crystal  space group  method  result
Ga3PTe3  Cm  r²SCAN+rVV10  enthalpy of formation -0.38 eV per atom
Ca4SbS2  Cmcm  r²SCAN+rVV10  effective mass of holes in the b direction 1.8 m₀; hole effective mass along the a axis 3.9 m₀; m*_h,∥c 4.8 m₀
C10H10Cl4N4Zn  C2/c  r²SCAN+rVV10  electron occupation of the 1s subshell per hydrogen atom 0.6; normalized first moment of the occupied H 1s projected density of states about the VBM -6.37 eV; electron occupation of the 3p subshell per chlorine atom 5.4; normalized first moment of the occupied Cl 3p projected density of states about the VBM -2.19 eV
HfMnCo2Ir2Ga2  P-4m2  r²SCAN  G 82.3 GPa; Young's modulus E 217 GPa; transverse contraction ratio 0.32; mass density 13.1 g cm⁻³; bulk modulus under hydrostatic loading 199 GPa; A_U 1.0
Sr2PtZn  Amm2  r²SCAN  product of resistivity and electron mean free path along the least favourable axis 29.2 ×10⁻¹⁶ Ω m²
1T-PtS2  P-3m1  r²SCAN+rVV10  m_e* 0.35 m₀
BiAlSbO6  P-31c  r²SCAN  mean Bader effective charge Q_B of Bi 2.31 e; mean Bader effective charge Q_B of Al 2.59 e; mean Bader effective charge Q_B of Sb 3.07 e; mean Bader effective charge Q_B of O -1.33 e
Cs3Tm2YS6  C2/m  r²SCAN+rVV10  valence-band separation E_v1 − E_v2 0.00 eV